Calculated properties

Task: estimate the DFT-PBEsol result for PtRh$_5$Cr$_6$ (space group Immm, No. 71) (remark: doubtful).
Answer: density of states N(E) averaged over approximately E$_F$ ± 0.4 eV 1.071 states/eV per atom and spin polarization around the Fermi energy 3.12 %